DFT results

Calculations on a free-standing (001) film of 6 cation layers cut from monoclinic (P21/c) HfO2 (2×1 cell, bare, doped with 1 Zr for Hf per 53 Å² cell, dopants in the outermost cation layer) with LDA on r2SCAN+rVV10 geometries (remark: not checked against measurements) yield a solution energy (taking up monoclinic ZrO2 and giving off monoclinic HfO2) of -0.165 eV per Zr and a change on doping in the vacuum-level step (face near the dopants minus far face) of -0.07 eV.